Na2CrH5 in #62 was studied in HSE, where its calculated energy gap equals 4.74 eV.
C8H20F4O4Te in #4 was studied in HSE, where its calculated energy gap equals 5.87 eV.
NiNb2O6 (nickel niobate) in #1 was studied in HSE, where its calculated energy gap equals 3.22 eV. As measured, NiNb2O6 (columbite-type orthorhombic, Pbcn) has a band gap of 2.2 eV.
Within r²SCAN, ScZr3O in #221 is found to have a calculated energy gap of 0.00 eV.
BiGaV2O8 in P-3m1 was studied in HSE, where its calculated energy gap equals 3.97 eV.
Within HSE, LaTaRh2Sb2 in #31 is found to have a calculated energy gap of 0.91 eV.
Rb3ScV2O8 in #164 was studied in HSE, where its calculated energy gap equals 4.72 eV.
Within HSE, RbTiSe2S in #2 is found to have a calculated energy gap of 1.34 eV.